Calculated properties

Task: estimate the DFT-PBE result for a germanium-for-boron substitution in CsBe2BO3F2 (R32, #155) (1 in 4).
Answer: energy of substitution 4.52 eV

Q: What does rev-vdW-DF2 give for PdSeO3 (palladium selenite) (P2_1/m, #11)?
A: The calculated smallest valence-to-conduction band gap at the same k-point is 1.319 eV.

Task: estimate the PBE+D3(BJ) result for LiC12 (P6/mmm).
Answer: electronic DOS in a window of about ±0.4 eV centered on the Fermi energy 0.127 states/eV per atom

Task: estimate the DFT-PBEsol result for a neutral tin vacancy defect in Zr3Sn (Fm-3m, #225) (32-atom cell).
Answer: electronic DOS in a window of about ±0.4 eV centered on the Fermi energy 1.296 states/eV per atom